First-principles data

TiO2 in the anatase structure with 1 interstitial Zn accompanying 1 Zn-for-Ti substitution per 16 formula units, fully optimized lattice, most stable atomic arrangement found by PBEsol (remark: the same calculation in r2SCAN+rVV10 missed its lab check; the rutile cell can't hold a distortion that may lower it; these methods wrongly put other TiO2 phases below rutile) -> relative energy (rutile = 0) -40.5 meV per formula unit
anatase-phase TiO2 in which 1 B and 1 Ta replace Ti atoms in a cell of 16 formula units, fully optimized lattice, most stable atomic arrangement found by r²SCAN+rVV10 (remark: this method missed its lab check; the rutile cell can't hold a distortion that may lower it; these methods wrongly put other TiO2 phases below rutile) -> relative energy (rutile = 0) 16.2 meV per formula unit
α-PbO2-type TiO2 with 4 V for Ti and 1 Ti vacancy in 12 formula units, fully optimized lattice, most stable atomic arrangement found by r²SCAN+rVV10 (remark: this method missed its lab check; another form of the cell is lower in this method; these methods wrongly put other TiO2 phases below rutile; the α-PbO2-type cell's phonons weren't tested) -> relative energy (rutile = 0) -19.4 meV per formula unit
anatase polymorph of TiO2 doped substitutionally with 1 Bi (for Ti) and interstitially with 1 H per 16 formula units, fully optimized lattice, most stable atomic arrangement found by LDA (remark: the same calculation in r2SCAN+rVV10 missed its lab check; the rutile cell can't hold a distortion that may lower it; these methods wrongly put other TiO2 phases below rutile) -> relative energy (rutile = 0) -8.2 meV per formula unit
α-PbO2-phase TiO2 with 1 Pb on the Ti sublattice and 2 F on the O sublattice per 16-f.u. supercell, fully optimized lattice, most stable atomic arrangement found by HSE06 on r²SCAN+rVV10 geometries (remark: the same calculation in r2SCAN+rVV10 missed its lab check; the rutile cell can't hold a distortion that may lower it; the α-PbO2-type cell is partly reconstructed; these methods wrongly put other TiO2 phases below rutile; the α-PbO2-type cell's phonons weren't tested) -> relative energy (rutile = 0) -16.9 meV per formula unit
α-PbO2-phase TiO2 with 1 Ga on the Ti sublattice and 1 Cl on the O sublattice per 16-f.u. supercell, fully optimized lattice, most stable atomic arrangement found by PBEsol (remark: the same calculation in r2SCAN+rVV10 missed its lab check; the rutile cell can't hold a distortion that may lower it; these methods wrongly put other TiO2 phases below rutile; the α-PbO2-type cell's phonons weren't tested) -> relative energy (rutile = 0) -1.0 meV per formula unit